| Crystal | Space group | Functional | Current spin polarisation (positive for majority spin) [%] | rms Fermi velocity [10⁵ m/s] | Smallest unscreened plasma frequency for any polarisation direction [eV] | ρλ [10⁻¹⁶ Ω m²] | (ρλ)_min (best transport axis) [10⁻¹⁶ Ω m²] | Highest ρλ among the transport axes [10⁻¹⁶ Ω m²] |
|---|---|---|---|---|---|---|---|---|
| tetragonal Cu4KS3 | P4/mmm | r2SCAN+rVV10 | 0.0 | 2.82 | 1.23 | 29.1 | 21.5 | 97.8 |